Crystal & Case & Theory & Remark & Shortest bond from adsorbate S to surface Ti [Å] \\
\hline
EtSH/TiC(100) (clean surface) & molecular adsorbate, areal density 0.82 nm⁻² & r²SCAN+rVV10 & at best metastable, as a reacted form is lower in r2SCAN+rVV10 & 2.70 \\